C2/m CuAl(001) on Fd-3m Si(100) by r²SCAN+rVV10 with HSE06 band edges (remark: this method failed a lab check: a barrier's change between two metals on one substrate) => n-type Schottky barrier 0.437 eV, p-type Schottky barrier 0.679 eV
fcc Al (100)/orthorhombic Al4CO4 (010), lattice match 2 by r²SCAN+rVV10 with HSE06 band edges (remark: this method failed a lab check: a barrier's change between two metals on one substrate) => n-type Schottky barrier 1.91 eV, p-type Schottky barrier 3.30 eV
tetragonal Ta3B2 (111)/chalcopyrite CuBS2 (110) by r²SCAN+rVV10 with HSE06 band edges (remark: this method failed a lab check: a barrier's change between two metals on one substrate) => n-type Schottky barrier 1.19 eV, p-type Schottky barrier 1.55 eV
tetragonal NbP (103)/thortveitite-type In2Si2O7 (110) by r²SCAN+rVV10 with HSE06 band edges (remark: this method failed a lab check: a barrier's change between two metals on one substrate) => n-type Schottky barrier 0.797 eV, p-type Schottky barrier 3.98 eV
cubic TiN (100)/half-Heusler NbFeSb (100) by r²SCAN+rVV10 with HSE06 band edges (remark: this method failed a lab check: a barrier's change between two metals on one substrate) => n-type Schottky barrier 0.479 eV, p-type Schottky barrier 0.777 eV
L12 HfIr3 (110)/rhombohedral NaScO2 (10-14), lattice match 2 by r²SCAN+rVV10 with HSE06 band edges (remark: this method failed a lab check: a barrier's change between two metals on one substrate) => n-type Schottky barrier 2.45 eV, p-type Schottky barrier 3.34 eV
bcc K (111)/cubic Cs2GeF6 (111), lattice match 2 by r²SCAN+rVV10 with HSE06 band edges (remark: this method failed a lab check: a barrier's change between two metals on one substrate) => n-type Schottky barrier 0.183 eV, p-type Schottky barrier 8.61 eV
hexagonal Mg (0001)/chalcopyrite MgGeAs2 (110) by r²SCAN+rVV10 with HSE06 band edges (remark: this method failed a lab check: a barrier's change between two metals on one substrate) => n-type Schottky barrier 0.580 eV, p-type Schottky barrier 0.933 eV
PtGe contact to GaP (110) by r²SCAN with HSE06 band edges (remark: this method failed a lab check: a barrier's change between two contacts on one III–V crystal; this method failed a lab check: a barrier's change between two nitrides or other such compounds on Si or Ge) => n-type Schottky barrier 1.59 eV, p-type Schottky barrier 0.640 eV
cubic Co2MnSi (110)/cubic NaCl (110) by r²SCAN+rVV10 with HSE06 band edges (remark: this method failed a lab check: a barrier's change between two metals on one substrate) => n-type Schottky barrier 2.17 eV, p-type Schottky barrier 4.52 eV
Pm-3m FeNi3(111) on Fm-3m Xe(111) by r²SCAN+rVV10 with HSE06 band edges (remark: this method failed a lab check: a barrier's change between two metals on one substrate) => n-type Schottky barrier 3.49 eV, p-type Schottky barrier 3.48 eV
P4/mmm TiAl(101) on Cmcm BaPdS2(110) by r²SCAN+rVV10 with HSE06 band edges (remark: this method failed a lab check: a barrier's change between two metals on one substrate) => n-type Schottky barrier 0.120 eV, p-type Schottky barrier 1.08 eV
ML SnSe2/Sb (0001) by r²SCAN+rVV10 with HSE06 band edges (remark: this method failed a lab check: a barrier's change between two contacts, against spectra) => n-type Schottky barrier 0.137 eV, p-type Schottky barrier 1.30 eV
fcc Pd (111)/SnSe (100) (Pnma) by r²SCAN+rVV10 with HSE06 band edges (remark: this method failed a lab check: a barrier's change between two metals on one substrate) => n-type Schottky barrier 0.274 eV, p-type Schottky barrier 0.708 eV
tetragonal YSi2 (001)/trigonal CaMg2Sb2 (0001), lattice match 2 by r²SCAN+rVV10 with HSE06 band edges (remark: this method failed a lab check: a barrier's change between two metals on one substrate) => n-type Schottky barrier 1.08 eV, p-type Schottky barrier 0.0963 eV
HfSi contact to CdTe (001) by r²SCAN with HSE06 band edges (remark: this method failed a lab check: a barrier's change between two contacts on one III–V crystal; this method failed a lab check: a barrier's change between two nitrides or other such compounds on Si or Ge) => n-type Schottky barrier 0.674 eV, p-type Schottky barrier 0.569 eV
Pm-3m RuAl(110) on Pnnm In4Te3(010) by r²SCAN+rVV10 with HSE06 band edges (remark: this method failed a lab check: a barrier's change between two metals on one substrate) => n-type Schottky barrier 0.336 eV, p-type Schottky barrier 0.130 eV
fcc Al (100)/orthorhombic Ta3N5 (023) by r²SCAN+rVV10 with HSE06 band edges (remark: this method failed a lab check: a barrier's change between two metals on one substrate) => n-type Schottky barrier 0.146 eV, p-type Schottky barrier 2.09 eV
ML GeS/Au (111) by r²SCAN+rVV10 with HSE06 band edges (remark: this method failed a lab check: a barrier's change between two contacts, against spectra) => n-type Schottky barrier 1.29 eV, p-type Schottky barrier 1.11 eV
fcc Au (111)/tetragonal TlAlF4 (001) by r²SCAN+rVV10 with HSE06 band edges (remark: this method failed a lab check: a barrier's change between two metals on one substrate) => n-type Schottky barrier 2.79 eV, p-type Schottky barrier 2.47 eV
Al on InP(110) by r²SCAN with HSE06 band edges (remark: this method failed a lab check: a barrier's change between two contacts on one III–V crystal; this method failed a lab check: a barrier's change between two nitrides or other such compounds on Si or Ge) => n-type Schottky barrier 0.257 eV, p-type Schottky barrier 1.08 eV [experiment: Al on InP: Schottky barrier for electrons 0.52 eV (300 K, n-type), Schottky barrier for holes 0.89 eV ((100) face, 300 K, p-type, chemically etched surface, ideality factor 1.30, I-V)]
Li on InGaP2(001) by r²SCAN with HSE06 band edges (remark: this method failed a lab check: a barrier's change between two contacts on one III–V crystal; this method failed a lab check: a barrier's change between two nitrides or other such compounds on Si or Ge) => n-type Schottky barrier 0.0758 eV, p-type Schottky barrier 1.66 eV
tetragonal YSi2 (001)/kesterite Cu2ZnSnS4 (100) by r²SCAN+rVV10 with HSE06 band edges (remark: this method failed a lab check: a barrier's change between two metals on one substrate) => n-type Schottky barrier 0.684 eV, p-type Schottky barrier 0.645 eV
Fm-3m NiSi2(111) on R-3m LiRhO2(0001), fit 2 by r²SCAN+rVV10 with HSE06 band edges (remark: this method failed a lab check: a barrier's change between two metals on one substrate) => n-type Schottky barrier 2.24 eV, p-type Schottky barrier 1.14 eV